Cd3S2Se (Cm)
functional: SCAN
electron effective mass m*: 0.13 m_0

CaPbZr2O6 (Pmm2, no. 25)
functional: DFT-PBEsol
electron effective mass m*: 0.63 m_0

Mg6ZnSe7 (R-3m, no. 166)
functional: WC
electron effective mass m*: 0.31 m_0

KMgAs (P4/nmm), on the lattice of KMgSb
functional: DFT-r2SCAN
electron effective mass m*: 0.16 m_0

TlInClBr (P4mm, no. 99), +1% uniaxial strain parallel to [001]
functional: DFT-PBE
remark: doubtful
electron effective mass m*: 0.28 m_0

ordered WS0.25Se1.75 (P3m1, no. 156)
functional: DFT-PBE
electron effective mass m*: 0.50 m_0

ordered Hg0.5Zn0.5S (Cm, no. 8), -1.5% uniaxial strain parallel to [010]
functional: DFT (LDA)
electron effective mass m*: 0.08 m_0

wurtzite AlN (P63mc)
functional: GLLB-SC
electron effective mass m*: 0.32 m_0